Calculated properties

compound	space group	system	theory	remark	result
alpha-quartz SiO2	P3221	lithium-gallium pair (Li_i–Ga_Si), charge +1, spin 1/2, about C1 symmetry, nucleus: Si with 4 O at 1.60 to 1.64 Å, 3.8 Å from the atom with the most spin	PBEsol on HSE06 geometries	HSE06, which gave the structure, may spread the hole too far	integrated spin magnetization in the atom's Voronoi volume -0.001 electrons
a-Al2O3 with F coverage of 7.2 nm⁻²	-	Cl atom (in Cl2HSi; bonded to Si; one of 2 alike) of reacted SiHCl3 (split into Cl2HSi (on O) and Cl (on Al)), 0.90 nm⁻² coverage	HSE06 ΔSCF on r²SCAN+rVV10 geometries	its lab check passed, but had no case like this; one small patch, and a learned potential made the glass; the surface is metastable, as it has a lower form; other products may be lower	Cl 2p3/2 binding energy (referenced to the vacuum level of the adsorbate-free surface, calibrated to one measured line) 206.14 eV
hexagonal MoP	P-6m2	tungsten diffusion by exchange with a vacancy, Mo-site substitutional–vacancy pair, vacancy also on the Mo site	HSE06 on r²SCAN geometries	not checked against measurements; a structure wasn't relaxed in its final electronic state; a hybrid on so coarse a k-mesh is unreliable in a metal; activation energies built on it missed their lab check	E_m in the (001) plane 4.55 eV; maximum saddle-point energy of the dopant-moving jumps, with the lowest dopant–vacancy pair as zero 4.55 eV
an O vacancy near the interface of amorphous Al2O3 on β-Ga2O3(-201)	-	3.4 Å into the amorphous Al2O3 from interface 1, at a site bonded to 3 Al	HSE	one site in one model	total spin magnetization in charge state +1 1 μ_B; shortest Al···Al separation across the vacancy, charge state +1 2.82 angstrom; Hirshfeld spin moment of the Al atom carrying the most spin, charge state +1 0.29 μ_B
clean monoclinic HfO2(-111) slab	-	C atom (in C12H10Co2O6; bonded to O, C and 2 Co) of reacted dicobalt hexacarbonyl tert-butylacetylene (rearranged), 0.76 nm⁻² coverage	r²SCAN ΔSCF on r²SCAN+rVV10 geometries	not checked against measurements; other products may be lower; less sure, as electrons probably drifted into a level that the hole pulls down	core-level C 1s binding-energy shift (relative to C bonded to O and Co in gaseous CCTBA, a mean over 6 such atoms) -1.38 eV; final-state (screening) part of the C 1s shift (relative to C bonded to O and Co in gaseous CCTBA, a mean over 6 such atoms) -1.73 eV
the gas-phase reaction In(OAc) → In + OAc	-	-	a collision-limit estimate on CCSD(T)//PBE0-D3(BJ)	not checked against measurements; spin-orbit coupling is treated only roughly; the program warned about an electronic state	log₁₀ of the upper-bound high-pressure-limit rate coefficient in s⁻¹ at 200 °C -31.0; log₁₀ of the upper-bound high-pressure-limit rate coefficient in s⁻¹ at 300 °C -22.8; log₁₀ of the upper-bound high-pressure-limit rate coefficient in s⁻¹ at 400 °C -17.0
the reaction Sc(Me-amd)3* → Sc(CH3NC(CH3)NCH2)(Me-amd)2* + H* on Al/Sc-terminated Al3Sc(111) precovered with 2.5 CH3CH(CH2)CH3 per nm²	-	2.03 nm² cell, Me-amd: N,N'-dimethylacetamidinate	r²SCAN+rVV10//rev-vdW-DF2	the same calculation in rev-vdW-DF2 missed its lab check on clean surfaces' barriers	energy barrier for the surface reaction from the adsorbed initial state 1.08 eV; TS energy vs. gas-phase reactant -0.99 eV; difference in gas-referenced transition-state energy between the covered and clean surfaces (covered − clean) 0.73 eV
H adsorbed on clean cubic TaN(100), coverage 20.8 nm⁻²	-	removal of one surface atom as NH3(g), cell area 0.77 nm²	rev-vdW-DF2//r²SCAN+rVV10	not checked against measurements; a rebuilt layer, which a real surface needn't reach; an upper bound; r2SCAN+rVV10's magnetism here may be an artefact; the slab may be too thin; the starting surface has a lower form	energy cost of removal at the easiest site found, with any ligands abstracted from the surface 4.67 eV
H interstitial near the interface between Al2O3 and In-terminated InP(001)	-	6.1 Å into the InP from interface 2, the lower cation-terminated (001) face of InP against Al2O3, bonded to 1 P at charge +1, bonded to 1 In at charge -1	HSE	one site in one model; a metastable level; its depth differs with its charge; this method missed its lab check; includes rebonding	E_T,vert(0→-1) − E_V(InP) 1.73 eV; reorganisation energy released in charge state -1 after vertical charge transition from 0 0.65 eV; E_T,vert(-1→0) − E_V(InP) 0.02 eV; reorganisation energy released in charge state 0 after vertical charge transition from -1 1.05 eV; configuration coordinate displacement ΔQ for the 0/-1 transition 7.9 amu^½ Å
atomic F adsorbed on Si-terminated MnP-type RhSi(011) (axes b < a < c) precovered with 15.2 Si per nm²	-	1.58 nm² cell	rev-vdW-DF2	-	q_Bader(ads) -0.87 e; change in work function due to adsorption 0.17 eV; highest harmonic wavenumber of the adsorbate 612 cm⁻¹
hydrogen interstitial defect in a-In-Hf-O, In/Hf = 5/1	-	155-atom model no. 4	HISS	a learned potential made the glass; not checked against measurements	(+1/-1) transition level below the conduction band minimum (most stable site for each charge state, hydride only for charge -1) -0.61 eV; thermodynamic (+1/-1) level measured downwards from the conduction band minimum, with the site optimized separately for each charge state 0.01 eV
AlF3	-	recoiling F atom, α-AlF3 structure, bonded to 2 Al, 176-atom cell at 0 K, kicked about 3° off the line of one of its bonds, away from that neighbour, 29° from pointing at a bonded neighbour, 57° from the c axis, on a line that passes 0.8 Å from the F atom 5.0 Å ahead, one trajectory after a recoil of 39.1 eV	r²SCAN molecular dynamics	-	kinetic energy of the primary knock-on atom at 2.82 fs 34.38 eV; kinetic energy of the primary knock-on atom at 3.97 fs 28.48 eV; kinetic energy of the primary knock-on atom at 6.44 fs 17.88 eV; kinetic energy of the primary knock-on atom at 9.54 fs 14.51 eV; kinetic energy of the primary knock-on atom at 14.05 fs 11.26 eV; kinetic energy of the primary knock-on atom at 20.32 fs 5.36 eV
bixbyite-structure In2O3(111) after fluorination, 10.1 F·nm⁻²	-	etch step *InF3 + *O + HF(g) + H2O(g) → *InF3-F + *O-H + H2O(g) (HF splitting its H-F bond over InF3 and O, with H2O as the proton's relay), at a site with one In that starts bonded to O at 2.09, O at 2.17, O at 2.29, F at 2.11, F at 2.16 and F at 2.24 Å, 1.78 nm² cell	r²SCAN+rVV10	the surface has many forms, and lower ones may exist; charges from the smooth valence density	transition-state Bader charge q of the reacting indium atom 2.10 e; transition-state Bader charge q of the reacting fluorine atom -0.72 e
the reaction Mo(HBr)(NH)Br3* → Mo(NH)Br3* + HBr* on Mo/N-terminated β-Mo2N(001)	-	-	harmonic transition-state theory on optB88-vdW//rev-vdW-DF2	the same calculation in rev-vdW-DF2 missed its lab check on barriers	log10(k_1/s⁻¹), forward step, T = 200 °C 4.9; log10(k_1/s⁻¹), forward step, T = 300 °C 6.4; log10(k_1/s⁻¹), forward step, T = 400 °C 7.5
the reaction AlHI2* → AlHI* + I* on Al/Cu-terminated η2-CuAl(001) (axes b < c < a)	-	-	harmonic transition-state theory on rev-vdW-DF2	this method missed its lab check on barriers	log10(k_1/s⁻¹), forward step, T = 200 °C 11.5; log10(k_1/s⁻¹), forward step, T = 300 °C 11.7; log10(k_1/s⁻¹), forward step, T = 400 °C 11.9; log10 of the reverse rate constant in s⁻¹ at 300 °C, per site at unit coverages 10.1; log10 of the reaction probability per incident gas molecule at 300 °C 0.0
the gas-phase dissociative electron attachment e⁻ + ScCl2(NEt2) → ScCl(NEt2)⁻ (rearranged) + Cl	-	-	r²SCAN-D4//ωB97X-D3(BJ)	not checked against measurements	thermodynamic threshold energy at 0 K 4.53 eV
a-InGaZnO (In:Ga:Zn = 3:2:1)	-	O atom (neighbours Ga at 1.88 Å (which has 4 O), Ga at 1.93 Å (4 O), In at 2.13 Å (6 O); 1.45 Å from the defect) at an O vacancy (charge +2; the missing O was bonded to 1 In and 2 Ga; nearest metals Ga at 1.7 Å, In at 2.3 Å, Ga at 2.9 Å, Ga at 3.0 Å and In at 3.5 Å), spectral broadening 1 eV, measured ZnO peak used as the energy calibration standard	r²SCAN with a full core hole	not checked against measurements; a learned potential made the glass	O K-edge XAS peak cross-section (1st of 2 peaks) 1.34 Mb; maximum cross-section σ_max of O K-edge absorption peak 2 of 2 0.86 Mb
aqueous cleavage of the Si-Ge bond of SiH-Ge at a corner of a ten-atom cage cut from silicon and capped with H, as on a (111) face, with Si elsewhere (a cluster model of SiGe) by water	-	extra explicit H2O: 3, medium: pure water, mechanism: associative	ωB97M-V/C-PCM//B3LYP-D4	this method missed its lab check; the change with temperature is unreliable; rough, as its top isn't a saddle; ωB97M-V's barriers for Ge and SiGe are far above those from measured etch rates	log10 of the Eyring rate constant per bond (s⁻¹) in pure water at 80 °C -7.9; log10 of the Eyring rate constant per bond (s⁻¹) in pure water at 160 °C -5.4
gaseous WCl5	-	name: tungsten pentachloride	G0W0@ωB97X-D3(BJ)//ωB97X-D3(BJ)	not checked against measurements	binding energy of occupied level 13, counted from the highest, with levels of like energy grouped 24.8 eV; binding energy of occupied level 14, counted from the highest, with levels of like energy grouped 25.6 eV; binding energy of occupied level 15, counted from the highest, with levels of like energy grouped 26.3 eV
bare NiSi(010), in the setting Pnma, whose b is the shortest axis	-	surface Si atom (bonded to 4 Ni and Si, and to P of the adsorbate; 0.1 Å above the adsorbate-free surface's top heavy atom; one of 2 alike) beside intact adsorbed PCl3, coverage 0.89 per nm²	PBEsol ΔSCF on r²SCAN+rVV10 geometries	its lab check passed, but had no case like this; the thin slab distorts; the surface is metastable, as it has a lower form; at best metastable, as a reacted form is lower	binding energy of the Si 2p3/2 photoemission line (zero at the Fermi level, calibrated using one measured line) 99.60 eV; XPS chemical shift of Si 2p3/2 from the substrate component -0.17 eV
4H-SiC	-	complex formed by a vacancy on the carbon sublattice and a vanadium-on-silicon substitution, C(h) and Si(h) sites, M = 1 μB (q = 0) and 0 μB (q = -1)	HISS + one-dimensional multiphonon theory with HSE06 coupling	the spin is unsure; the carrier changes its orbital on the way; such values missed their lab check badly, and real capture can be far faster	electron capture cross section by direct multiphonon emission at 300 K for the defect in charge state 0 5.3e-21 cm²
Si–Si bond scission by aqueous HF2⁻ in Si(OH)3-Si(GeH3)3 (SiGe cluster model)	-	1 M etchant, 3 more waters treated explicitly, associative channel	r²SCAN-D4/SMD//B3LYP-D4	this method missed its lab check	Gibbs energy of activation at 25 °C taken as the largest increase from the reactants or any preceding minimum 47.1 kJ mol⁻¹; decadic logarithm of the Eyring–Polanyi rate per bond in s⁻¹ at 25 °C with etchant at 1 mol dm⁻³ 4.5
a-Si3N4 with 4.3 NH2 sites/nm² and 4.3 NH sites/nm²	-	band of the rock of NH2 bonded to Si (mixed with the wag of NH2 bonded to Hf and Si; the higher in wavenumber of 2 such; one mode per cell) at the reacting site after the step N-H* + HfCl4 → N-HfCl3* + HCl, simulation cell of 1.2 nm²	GGA-PBEsol	such values missed their lab check in r2SCAN+rVV10; one small patch, and a learned potential made the glass; the product may have lower forms	harmonic vibrational wavenumber ν̃ 863 cm⁻¹
bare Si(111), with adatoms and rest atoms (2×2)	-	surface Si atom (bonded to 3 Si, and to Br of the adsorbate; 0.2 Å above the adsorbate-free surface's top heavy atom) beside reacted HBr (split into Br (on Si) and H (on Si)), coverage 0.65 per nm²	r²SCAN+rVV10	the real surface's full reconstruction is left out; other products may be lower	d_Si-Si 2.46 angstrom; Si–Br(ads) bond length 2.24 angstrom
reaction Ir(EtCp)(chd)* + O* → Ir(cyclo[C(CHCH3)CHCHCHCH])(chd)* + OH* on Ir(111) precovered with 7.4 O per nm²	-	1.61 nm² cell, chd: 1,3-cyclohexadiene	r²SCAN+rVV10//rev-vdW-DF2	the same calculation in rev-vdW-DF2 missed its lab check on clean surfaces' barriers; includes a transfer of charge that depends on the cell, and is probably overstated; an adsorbed state may be short-lived	reaction barrier referenced to the separately adsorbed reactants 1.06 eV
MgZn7Se8	F-43m	Al on Zn's site, an ordered alloy, on the 24g site with 4 Se neighbours at a mean 2.46 Å	DD-RSH-CAM + a hydrogenic model with r²SCAN's band mass	this method missed its lab check	(+/0) defect level above the top of the valence band 3.18 eV; (+/0) defect level below the bottom of the conduction band 0.02 eV
O vacancy near the amorphous Hf0.5Zr0.5O2/amorphous SiO2 interface	-	0.3 Å into the amorphous Hf0.5Zr0.5O2 from interface 1, total charge 0, reaction: the O vacancy + H2 → 2 H on its cations	RPBE	one path at one site in one model; the H2 is bound to the site; not checked against measurements	reverse energy barrier 1.10 eV
clean MgO(100)	-	band of the antisymmetric deformation of CH3 bonded to Si (mixed with the antisymmetric deformation of CH3 bonded to N; 3 modes per cell) at the reacting site after the step SiMe3(NMe2) → SiMe3* + NMe2*, simulation cell of 1.4 nm²	HSE06-D3(BJ)	such values missed their lab check in r2SCAN+rVV10; the product may have lower forms	harmonic freq. (intensity-weighted avg.) 1437 cm⁻¹
H interstitial near the Si3N4/GaN(1-100) interface	-	1.3 Å deep in the amorphous Si3N4 measured from interface #2, number of bonds: 1 to N for charge +1 e, 1 to Si for charge -1 e	TASK	one site in one model; one charge is only metastable; its depth differs with its charge; the same calculation in HSE06 missed its lab check	ε(+1/-1) − E_VBM, GaN 3.30 eV
dissociation of adsorbed SiCl4 into adsorbed SiCl3 and Cl on the Ta-covered, Si-terminated TaSi2(10-12) surface (17.7 Ta nm⁻²)	-	A = 1.53 nm²	RPBE//rev-vdW-DF2	the layer has a lower arrangement that the search missed; the surface itself rearranges; the path may rise further; only an estimate, as no saddle converged; further bonds break past the saddle	TS energy vs. gas-phase reactant 0.26 eV
ZB InP	-	phosphorus-beryllium pair (P_In–Be_In), lowest formation energy configuration for each q	r²SCAN	-	algebraically smallest eigenvalue of P_ij, the elastic dipole tensor, in the 0 charge state (positive if the crystal expands) -18.6 eV; intermediate principal elastic dipole component, charge 0 (sign convention: positive = expansive) -18.0 eV; largest eigenvalue of the defect force-dipole tensor at charge 0 (positive when the defect expands the lattice) -9.4 eV
CH3 adsorbed on Ru(10-15) precovered with p-cymene at 0.6 molecules per nm²	-	1.69 nm² cell, cymene: p-cymene	rev-vdW-DF2	the search may have missed a lower arrangement of the layer	q_Bader(ads) -0.31 e; change in work function due to adsorption 0.00 eV; highest harmonic wavenumber of the adsorbate 3001 cm⁻¹